Computed values

PBEsol run on clean distorted cubic TaN(100) surface with an adsorbed Nb_5 cluster, most stable horizontal arrangement (remark: a soft, vacancy-free slab, unlike the real crystal) finished: shortest Nb-Nb bond length in the cluster = 2.58 Å, shortest adsorbate–N(surface) distance = 2.02 Å, total Bader charge of the cluster = 1.39 e, m_s of the cluster (Hirshfeld, net) = 0.0 Bohr magnetons, cluster/support interaction energy with the isolated cluster kept at its adsorbed geometry (positive for attraction) = 18.06 eV